| formula | space group | system | theory | remark | result |
|---|---|---|---|---|---|
| AlGa5P6 | C222, #21 | biaxially strained by +1.2% in the (001) plane | DFT (r2SCAN) | - | directionally averaged hole effective mass (harmonic mean) 0.262 mₑ; strain energy 2.654 meV atom⁻¹; ⟨σ_∥⟩ (tension positive) 1.720 GPa |
| IrMnO4 | Cmmm, #65 | - | WC | not the ground state | magnetic moment per atom 0.4 μ_B/atom |
| InAlP2 | P-4m2 | +1% uniaxial strain along [110] | PET-OMAD-S+D3(BJ) (machine-learned potential) | - | lowest optical-branch frequency at the BZ center (negative for an imaginary mode) 84.52 cm⁻¹ |
| Na4MgCd | I422 | - | PW91 | - | N(E) within ~0.2 eV of E_F 0.466 states/eV per atom |